r²SCAN-D4//ωB97X-D3(BJ) run on gaseous CFBr2I, name: dibromofluoroiodomethane (remark: not checked against measurements) finished: vertical EA = 1.01 eV, EA (adiabatic) = 2.02 eV, negative-ion vertical detachment energy = 2.77 eV
ωB97M-V//ωB97X-D3(BJ) run on gaseous IrOI, name: iodooxoiridium (remark: not checked against measurements; a ground state's spin is unsure; spin-contaminated; probably a little low, as the bonds to iodine come out too short) finished: vertical EA = 2.55 eV, negative-ion vertical detachment energy = 2.83 eV